crystal, symmetry, case, functional, result
BaPtGe, "P213, #198", "-3% biaxial strain in (001), no Poisson relaxation", r2SCAN meta-GGA, mean distance to the nearest neighbour 2.659 Å; shortest distance from Ge to its first shell of neighbours 2.399 Å; longest distance from Ge to its first shell of neighbours 2.401 Å
HfZrNb2Ga2, "P4/nmm, #129", -, GGA-PBEsol, energy of formation -0.45 eV/atom
Zn3S2Se, "P63mc, #186", -, evGW0@r2SCAN, calculated smallest direct gap 3.227 eV
C6H14P4O4Te2, "P-1, #2", -, rVV10, lattice constant a 5.925 Å; lattice constant b 7.607 Å; lattice constant c 10.07 Å; density 2.146 g/cm³; mean distance to the nearest neighbour 1.370 Å; shortest distance from Te to its first shell of neighbours 2.050 Å
HfSnS2Te2, "P-3m1, #164", -, vdW-DF2, density of states within about 0.2 eV of the Fermi level 0.205 states/eV per atom
LiSc4Ir2, "R-3m, #166", -, GGA-PBEsol, bulk modulus 107 GPa
Cs2RbRuF6, "I4/m, #87", -, optB88-vdW, net moment 0.10 μB/atom
Nb6InSn, "Pm-3, #200", -, r2SCAN+rVV10, density of states within about 0.2 eV of the Fermi level 1.433 states/eV per atom